Calculated properties

With ωB97M-V/SMD//B3LYP-D4, we obtain for the third transition state in the aqueous cleavage of the B-N bond of B(OH)2-NHB(NH2)2 (a cluster model of boron nitride) by HF with H3O⁺ (3 further explicit waters, etchant at 1 mol/L, its parts already together, associative path; at this point: B-N breaks) a B-N Wiberg bond order (bond to the leaving group) of 0.26, an intrinsic atomic orbital charge on the central B of 0.99 e and an intrinsic atomic orbital charge on the leaving N of -0.78 e. With r²SCAN, we obtain for GaAs (space group F-43m) (in shear on (111) along [11-2], other stresses relaxed) (remark: this method missed its lab check) an ideal shear strength (first peak of the true stress) of 6.37 GPa and a ratio of the ideal strength to the shear modulus of 0.164. With r²SCAN, we obtain for an O vacancy with added H and F near the interface of amorphous Al2O3 on amorphous InGaZnO4 (0.2 Å into the amorphous InGaZnO4 from interface 1) (remark: one site in one model; a lower structure may be missing; not checked against measurements) a passivation reaction energy (negative if exothermic) exchanging atoms with H2 molecules and F2 molecules (Fermi level at mid-gap of amorphous InGaZnO4) of -5.07 eV and a passivation reaction energy (negative if exothermic) from HF (Fermi level at mid-gap of amorphous InGaZnO4) of -2.25 eV. Calculations on N occupying the oxygen site in amorphous 3:2:1 In-Ga-Zn oxide (at an O site originally bonded to Ga at 1.98 Å, Ga at 2.11 Å, In at 2.12 Å, In at 2.19 Å) with HSE06 (relaxed in HSE06) (remark: a learned potential made the glass; not checked against measurements, and a related check on crystals missed; the RPA puts such levels lower in energy; one site in one model) yield a transition level below conduction band (+1/-1) of 1.11 eV. With r2SCAN+rVV10, we obtain for the band of the Si-H stretch of SiH bonded to three Si (one mode per cell) at the reacting site after the step SiH4(g) → SiH3* + H* (at two bonded surface atoms (bare Si and bare Si)) on otherwise H-terminated Si(110) (1.3 nm² cell) (remark: not checked against measurements; this method's intensities are noisy on Si and Ge, and weak ones by twofold or more; the product may have lower forms) an infrared intensity (per cell, field normal to the surface) of 7.1 km/mol. Calculations on polar orthorhombic (Pca21) HfO2 with Si on 6.25% of the cation sites ((111) film at +1% biaxial strain, one quasi-random Hf30Si2O64 cell, uniform polarization reversal with the polar and spacer layers swapping roles) with HSE06 on r2SCAN+rVV10 geometries yield a calculated band gap (at the transition state) of 6.52 eV. Calculations on CaCu5-type YCu5 (r2SCAN structure) with r2SCAN + Boltzmann transport with a constant relaxation time (remark: this method missed its lab check on Hall coefficients for a constant mean free path; so anisotropic that a polycrystal's value can lie far from the mean) yield an ordinary weak-field Hall coefficient at 295 K (negative if electron-like) (field along a) of -0.918 ×10⁻¹⁰ m³/C, an ordinary weak-field Hall coefficient at 295 K (negative if electron-like) (field along c) of -4.46 ×10⁻¹⁰ m³/C and an ordinary weak-field Hall coefficient at 295 K (negative if electron-like) (averaged over directions) of -2.10 ×10⁻¹⁰ m³/C. Calculations on the reaction MoO2Cl2 → MoCl* + O* + O* + Cl* (in which further bonds part too) on bare W(110) (1.13 nm² cell) with r2SCAN+rVV10 (remark: this method missed its lab check on barriers; a higher saddle may lie on the way; a lower path may exist; other bonds change too) yield a transition-state energy (relative to the separated reactants) of -5.03 eV and a largest barrier from a minimum on the path itself of 0.30 eV.